crystal & space group & case & theory & result \\
\hline
Ag1 W6 & Fmmm & biaxial ε$_{∥}$ = +0.8%, (100) plane & PET-OMAD-S (machine-learned potential) & energy relative to the unstrained cell 2.189 meV/atom; mean in-plane stress, positive in tension 2.712 GPa \\
Ag2 As2 Hg1 Mg1 S6 & P1 & - & HSE06+D3(BJ) & calculated smallest direct gap 2.550 eV \\